Simulation summary

| Formula | Symmetry | Method | Result |
|---|---|---|---|
| YLuPBi | #160 | GGA-PBE | ρ_calc 8.052 g/cc; ⟨dNN⟩ 2.888 Å; a-axis length 4.127 Å; unit-cell parameter c 21.13 Å; average nearest-neighbor distance at the 6-coordinate P site 2.828 Å |
| WLaAs₃ | #167 | GGA-PBEsol | ρ_calc 8.191 g/cc; ⟨dNN⟩ 2.599 Å; a-axis length 7.234 Å; unit-cell parameter c 14.69 Å; average nearest-neighbor distance at the 2-coordinate As site 2.500 Å |
| CuCdGeSiO₆ | #146 | r²SCAN | ρ_calc 6.107 g/cc; ⟨dNN⟩ 1.869 Å; a-axis length 4.941 Å; unit-cell parameter c 14.38 Å; average nearest-neighbor distance at the 3-coordinate Cu site 2.043 Å |
| AgKH₂O₂ | #38 | GGA-PBE | ρ_calc 3.656 g/cc; ⟨dNN⟩ 1.517 Å; a-axis length 3.570 Å; b 3.598 Å; unit-cell parameter c 12.80 Å; average distance from the Ag site to its first coordination shell 2.506 Å |